Computed values

| Compound | Case | Functional | Remark | Core-level Co 2p3/2 binding-energy shift (relative to the substrate's own line) [eV] |
|---|---|---|---|---|
| clean Co(0001) surface | surface Co atom (bonded to 2 H and 9 Co; 0.1 Å above the adsorbate-free surface's top heavy atom; one of 2 alike) beside reacted H2 (split into 2 × H (on Co)), areal coverage of 1.19 per square nanometer | RPBE ΔSCF on r2SCAN+rVV10 geometries | other products may be lower; about the mean of a spin-split line | -0.16 |
| clean CoSi2(111) surface with Si–Co–Si trilayer termination | surface Co atom (bonded to 7 Si, and to Si of the adsorbate; 0.6 Å below the adsorbate-free surface's top heavy atom) beside intact adsorbed Si(OEt)4, areal coverage of 0.91 per square nanometer | RPBE ΔSCF on r2SCAN+rVV10 geometries | its lab check passed, but had no case like this | 0.30 |